Computed values

| crystal | symmetry | theory | result |
|---|---|---|---|
| HfPdAl2 | P4/mmm | HISS | wavenumber of the lowest-lying optical phonon at the Brillouin zone centre (negative if imaginary) 114.5 1/cm |
| ScHfIrPd | F-43m | rSCAN | average volume per atom 17.5 A^3/atom |